hydrogen interstitial close to the amorphous Al2O3/amorphous In3GaZn2O8 interface, on the a-Al2O3 side, 0.2 Å from interface 2, bonds: 1 O at charge +1, 1 Ga at charge -1
functional: HSE06
remark: one site in one model; shallow levels aren't counted; its depth differs with its charge
most stable charge state over the full E_F range of the a-In3GaZn2O8 bandgap: 1 e